{"formula": "reduced-density amorphous InGaZnO4 (ρ = 5.24 g cm⁻³)", "case": "In atom (bonded to 5 O; 2.57 Å from the defect) at interstitial H (charge +1; as a hydroxyl; nearest metals Zn at 2.4 Å, In at 2.6 Å, Zn at 2.6 Å, Zn at 2.8 Å and In at 2.9 Å)", "xc": "r2SCAN meta-GGA", "remark": "not checked against measurements; a learned potential made the glass; without the cell's charged background, about 0.2 eV higher per unit of positive charge; with the core hole its sign may differ", "initial-state In 1s binding-energy shift (relative to its element's mean in the defect-free film) [eV]": 0.11, "initial-state In 1s binding-energy shift (relative to the same atom without the defect) [eV]": 0.63}